DFT results

Formula  Symmetry  Functional  Interband ε2 (3 eV)  Interband ε2 (5 eV)
CaNiZn11  C2/m  DFT-r2SCAN  14  5.0